Calculated properties

A freestanding NW (wire axis ∥ [110], D = 0.77 nm) of Al3Os2 in I4/mmm, no. 139 (15 atoms per repeat, as Al9Os6) was studied in RPBE on rescaled r²SCAN geometries (remark: not checked against measurements), where its excess energy over the bulk crystal (0 K) equals 0.953 eV/atom and its excess energy per nominal surface area (0 K) equals 2.10 J/m².
Within rev-vdW-DF2, the surface reaction Ni(CH2CHCH2)2* → Ni(CH2CHCH2)(CH2CHCH)* + H* on NiAl (110), Al/Ni-terminated, carrying 10.7 H per nm² beforehand (0.94 nm² cell) (remark: this method missed its lab check on clean surfaces' barriers; the layer rearranges into a higher form than its reference, and a lower one may exist) is found to have an activation barrier from the adsorbed reactant of 1.36 eV, an energy of the transition state relative to the gas-phase reactant of 0.58 eV and an energy of the transition state less that on the clean surface, both relative to the gas of 0.90 eV.